Calculated properties

At the PBE0-D3(BJ)//ωB97X-D3(BJ) level, the gas-phase reaction CoCp2 + Si(NH2)4 → Co(NHSi(NH2)3)Cp + CpH (second reactant: a molecular model of an amino group; surface modeled: silicon nitride) (remark: not checked against measurements; another of the model's groups binds in the highest saddle, which may lie too low) shows an enthalpy of activation at 298 K (doublet pathway, from separated reactants) of 92.6 kJ/mol.
According to HSE06 on r²SCAN+rVV10 geometries, rutile TiO2 with 1 In for Ti and 1 F for O in 8 formula units (lowest arrangement found, stress-free, space group Cm) (remark: not checked against measurements) has a computed energy gap of 3.7 eV.
According to LAK on r²SCAN geometries, an O atom (bonded to 1 In and 3 Zn; 2.84 Å from the defect) at an O vacancy holding one H (charge -1; as H on metal; the missing O was bonded to 1 In, 1 Ga and 1 Zn; nearest metals Ga at 1.4 Å, In at 1.8 Å, Zn at 2.2 Å, In at 3.2 Å and Zn at 3.3 Å) in amorphous In-Ga-Zn oxide (In:Ga:Zn = 4:2:3) (remark: such values missed their lab check; a learned potential made the glass; it may ionize in a larger cell; metals trap two of the electrons, and in HSE06 such forms are almost never as stable as charge +1) has a C_Q(¹⁷O) of -1.44 MHz.
At the rev-vdW-DF2//r²SCAN+rVV10 level, the reaction MoCl5 → MoCl4* + Cl* at a full inhibitor layer of butanethiol (bound by BuSH → C4H9* + S* + ½ H2; 2.7 per nm²), less one molecule per cell, on clean W(110) (1.48 nm² cell) (remark: not checked against measurements; an unconfirmed saddle) shows a transition-state energy relative to the separated reactants of -4.60 eV, an activation barrier relative to the adsorbed state of 0.60 eV and a transition-state energy difference between the inhibited and uninhibited surfaces (inhibited − uninhibited, each at its best site) of 1.54 eV.